crystal & case & theory & remark & result \\
\hline
OH-terminated amorphous SiO2 (4.1 OH nm⁻²) & C atom (in a molecule with no bond to the surface; bonded to 3 H and N; one of 4 alike) of intact adsorbed SiMe2(NMe2)2, adsorbed at a surface density of 0.69 × 10¹⁴ per cm² & r2SCAN on r2SCAN+rVV10 geometries & one small patch, and a learned potential made the glass; the surface is metastable, as it has a lower form & Bader charge of C (ground state) 0.33 e; Bader charge of C (with the core hole, counting its charge) -0.78 e; adsorbate's gain of Bader electrons with the core hole (which overstates the charge transfer) 0.07; range of the initial-state C 1s shifts over the like atoms (highest less lowest) 0.29 eV \\
amorphous InGaZnO4 surface with an OH density of 6.9 nm⁻² & reaction Hf(NMe2)4 → Hf(NMe2)3* + NMe2* (Hf(NMe2)4 = tetrakis(dimethylamido)hafnium), in-plane cell area 1.16 nm², pressure of the gas 10 Pa & transition-state theory on optB88-vdW//r2SCAN+rVV10 & r2SCAN+rVV10 missed its lab check on sticking probabilities; a lower, reacted state exists; crowded by its periodic images; one patch of a glass that a learned potential made; the saddle may be that of another motion; the slab has a lower form; with estimated vibrations & log10 of the rate constant of the reaction from the adsorbed state in s⁻¹ (250 °C) 3.8 \\